- reaction Ru(hfac)2(CO)2* → Ru(CF3C(O)CC(CF3)O)(hfac)(CO)2* + H* on Ru(0001), hfac: hexafluoroacetylacetonate: optB88-vdW//rev-vdW-DF2 (remark: this method puts whole depositions too far uphill) ΔE_rxn (species adsorbed separately) -0.73 eV
- CHCCH* + O* → CHCC* + OH* step on the (321) surface of Mo: r2SCAN+rVV10//rev-vdW-DF2 (remark: not checked against measurements) ΔE_rxn (species adsorbed separately) 0.28 eV